First-principles data

Q: What does r2SCAN+rVV10 give for a neutral silver vacancy (V_Ag) in Ag2MnSbSe4 (Pmn2_1) (32 atoms/cell)?
A: The density of states within about 0.4 eV of the Fermi level is 0.208 states/eV per atom, the spin polarisation near the Fermi level is 8.63 %, the net spin moment of the cell is 17.15 μB and the largest spin moment on one atom is 4.328 μB.

Task: estimate the SevenNet-l3i5 (machine-learned potential) result for Ru5Sc4W (P4/mmm).
Answer: bulk modulus 160 GPa

Q: What does DFT (PBEsol) give for neutral calcium on the tin site (Ca_Sn) in Ca4PSn (P4/mmm) (relative to the pure elements, supercell of 24 atoms)?
A: The formation energy is 5.13 eV.

Q: What does HSE06+D3 give for GeS3Zn (R-3)?
A: The volume is 19.2 Å³/atom.

Task: estimate the HSE06 hybrid DFT result for BiGa4P3 (P-43m).
Answer: volume 22.9 Å³/atom

Q: What does r2SCAN meta-GGA give for In substituting for Sc in ScTe (P63/mmc) (1 in 16)?
A: The density of states within about 0.4 eV of the Fermi level is 0.622 states/eV per atom.

Task: estimate the DFT-LDA result for cubic double perovskite AlNbO6Sr2.
Answer: computed widest gap near the Fermi level 3.023 eV and computed gap between filled and empty levels 3.023 eV

Q: What does DFT (PBEsol) give for the AgBi6Pt (11-20) surface (R-3) (3.5 Å slab)?
A: The surface energy is 0.53 J/m2.